Calculated properties

| crystal | symmetry | case | method | remark | result |
|---|---|---|---|---|---|
| Sn2HfF8 | - | neutral Sn vacancy in a sheet, 33-atom cell | HSE06 | - | computed widest gap near the Fermi level 5.562 eV; computed gap between filled and empty levels 5.562 eV |
| LiRhS2 | P-3m1 | (10-10) surface, 12.4 Å film | LDA | doubtful: it includes the strain energy of another functional's geometry | surface energy 1.10 J/m² |